Computed values

Compound & Case & Theory & Remark & NQCC C_Q for Ga-71 [MHz] \\
\hline
low-density amorphous InGaZnO$_{4}$ (5.24 g/cm³) & Ga atom (bonded to 4 O; 3.65 Å from the defect) at interstitial H (charge -1; as H on metal; nearest metals Zn at 1.7 Å, Zn at 1.8 Å, Zn at 3.5 Å, Ga at 3.6 Å and In at 3.7 Å) & HSE06 on r²SCAN geometries & such values missed their lab check; a learned potential made the glass; usually not the lowest form at this charge; includes a lasting rearrangement of the glass & 10.3 \\